When WMoN2 (C2/m, No. 12) (+0.5% uniaxial strain along [010]) is calculated with revPBE (remark: doubtful: the average over energy may be far from the value at the Fermi level itself, and can even change the other way), the density of states within about 0.4 eV of the Fermi energy is 0.460 states/eV per atom.
We ran PBEsol on SrHfZn6Ge3 (P-6, No. 174) (-0.8% biaxial strain in the (0001) plane) and found that its density of states within about 0.4 eV of the Fermi energy is 0.262 states/eV per atom, its strain energy per atom is 1.156 meV/atom and its average in-plane stress (tensile positive) is -1.346 GPa.
When CrN (I4/mmm) (-2.4% uniaxial strain along [110]) is calculated with PW91, the density of states within about 0.4 eV of the Fermi energy is 0.522 states/eV per atom and the maximum site-projected spin moment is 2.186 μ_B. When unstrained CrN (orthorhombic, Pnma) is measured, the ordered moment is 2.4 μB (for Cr).
We ran PBE on Ta3NbCo8 (R3m, No. 160) (spins ferromagnetic) and found that its density of states within about 0.4 eV of the Fermi energy is 1.428 states/eV per atom, its spin polarization near the Fermi level is -4.93 % and its maximum site-projected spin moment is 0.170 μ_B.
When ZrTa2C3 (Immm, No. 71) is calculated with r²SCAN, the density of states within about 0.4 eV of the Fermi energy is 0.271 states/eV per atom.
When YInSnMoS8 (I-4m2) is calculated with PBEsol (remark: doubtful), the density of states within about 0.4 eV of the Fermi energy is 0.195 states/eV per atom.
We ran LAK on Co3NiSi8 (R-3m, No. 166) and found that its density of states within about 0.4 eV of the Fermi energy is 0.246 states/eV per atom.
We ran r²SCAN on Pd4Au3Ag2Sn3 (P-3m1, No. 164) (+2.4% biaxial strain in the (11-20) plane) and found that its density of states within about 0.4 eV of the Fermi energy is 0.381 states/eV per atom, its strain energy per atom is 6.619 meV/atom and its average in-plane stress (tensile positive) is 2.397 GPa.
We ran r2SCAN+rVV10 on Co2Si (Pnma) (spins ferromagnetic) and found that its density of states within about 0.4 eV of the Fermi energy is 0.636 states/eV per atom, its spin polarization near the Fermi level is -37.41 % and its maximum site-projected spin moment is 1.084 μ_B.
We ran LDA on ZnNi2O4 (I41/a) and found that its density of states within about 0.4 eV of the Fermi energy is 0.549 states/eV per atom, its spin polarization near the Fermi level is 78.18 % and its maximum site-projected spin moment is 0.723 μ_B.
We ran PBE on NaAuO (Pnma, No. 62) (at 8 GPa) and found that its density of states within about 0.4 eV of the Fermi energy is 0.170 states/eV per atom.
When TaNb3O8 (Cmmm, No. 65) (+0.5% uniaxial strain along [001]) is calculated with PBE, the density of states within about 0.4 eV of the Fermi energy is 0.466 states/eV per atom.
When WTi3Se4Te4 (P3m1, No. 156) (on the lattice of WMo3Se4Te4) is calculated with LDA, the density of states within about 0.4 eV of the Fermi energy is 0.670 states/eV per atom.
When Ti2NbCo8Cu (Pmm2, No. 25) (+1% biaxial strain in the (001) plane) is calculated with LDA, the density of states within about 0.4 eV of the Fermi energy is 1.381 states/eV per atom.
When MoReS3Se (Pm, No. 6) (+3% biaxial strain in the (001) plane) is calculated with r²SCAN, the density of states within about 0.4 eV of the Fermi energy is 0.426 states/eV per atom.
We ran revPBE on PdPt2Te3 (Cmc21, No. 36) (-1% biaxial strain in the (001) plane) and found that its density of states within about 0.4 eV of the Fermi energy is 0.533 states/eV per atom.
We ran optB88-vdW on Sr3Ir2S7 (C2/m) and found that its density of states within about 0.4 eV of the Fermi energy is 0.493 states/eV per atom.
We ran r²SCAN on Cu2Sc3GaO8 (R-3m, No. 166) (-3% biaxial strain in the (11-20) plane) and found that its density of states within about 0.4 eV of the Fermi energy is 0.203 states/eV per atom, its spin polarization near the Fermi level is -94.96 %, its maximum site-projected spin moment is 0.671 μ_B, its strain energy per atom is 17.48 meV/atom and its average in-plane stress (tensile positive) is -7.974 GPa.
We ran PBE on WCo2Al (Fm-3m) (no spin) (remark: doubtful) and found that its density of states within about 0.4 eV of the Fermi energy is 1.321 states/eV per atom.
We ran PBEsol on Nb3MoCo8 (P-4m2) (at 6 GPa) (remark: doubtful: a missing or small moment may come from starting with too little spin, or none) and found that its density of states within about 0.4 eV of the Fermi energy is 1.589 states/eV per atom.
We ran PBE+D3(BJ) on InAl5N5Sb (P3m1) (+2% biaxial strain in the (0001) plane) and found that its density of states within about 0.4 eV of the Fermi energy is 0.134 states/eV per atom.
We ran r²SCAN on Fe2CoPt (Amm2) (+1.5% uniaxial strain along [001]) and found that its density of states within about 0.4 eV of the Fermi energy is 0.747 states/eV per atom, its spin polarization near the Fermi level is -66.58 % and its maximum site-projected spin moment is 3.186 μ_B.
When RuIr2NbO8 (Cmm2, No. 35) (+1.6% uniaxial strain along [001]) is calculated with r²SCAN, the density of states within about 0.4 eV of the Fermi energy is 0.309 states/eV per atom, the spin polarization near the Fermi level is 3.37 % and the maximum site-projected spin moment is 0.785 μ_B.
We ran LAK on V3Al2N (P4132, No. 213) (+3% biaxial strain in the (001) plane, other dimensions held) and found that its density of states within about 0.4 eV of the Fermi energy is 0.573 states/eV per atom.
We ran r²SCAN on Cd6SSe3Te2 (C2/m) and found that its density of states within about 0.4 eV of the Fermi energy is 0.186 states/eV per atom.
When Sn6SiC5 (Cm, No. 8) (at 2 GPa) is calculated with r2SCAN+D3(BJ), the density of states within about 0.4 eV of the Fermi energy is 0.258 states/eV per atom.
When Mg10TlIn (C2, No. 5) (-1.2% biaxial strain in the (001) plane) is calculated with PBE, the density of states within about 0.4 eV of the Fermi energy is 0.401 states/eV per atom, the strain energy per atom is 1.336 meV/atom and the average in-plane stress (tensile positive) is -0.768 GPa.
When Ti4Co3Ni5Sn4 (P-43m) (on the lattice of V4Co3Ni5Sn4) is calculated with PBE (remark: doubtful: the average over energy may be far from the value at the Fermi level itself, and can even change the other way), the density of states within about 0.4 eV of the Fermi energy is 0.856 states/eV per atom.
When HfZrGe2Se8 (Pmm2) (at 7.5 GPa) is calculated with LDA, the density of states within about 0.4 eV of the Fermi energy is 0.396 states/eV per atom.
We ran LAK on manganese diselenide (Pnma, No. 62) and found that its density of states within about 0.4 eV of the Fermi energy is 0.310 states/eV per atom and its maximum site-projected spin moment is 3.101 μ_B. In the lab, MnSe2 (pyrite, Pa-3) shows an ordered moment of 5 μB (for Mn).
When NbW4MoC6 (P-6m2, No. 187) (-2% biaxial strain in the (0001) plane) is calculated with PBEsol, the density of states within about 0.4 eV of the Fermi energy is 0.253 states/eV per atom, the strain energy per atom is 23.36 meV/atom and the average in-plane stress (tensile positive) is -18.27 GPa.
When B3AlN3As (P3m1) is calculated with PBEsol+D3(BJ), the density of states within about 0.4 eV of the Fermi energy is 0.100 states/eV per atom.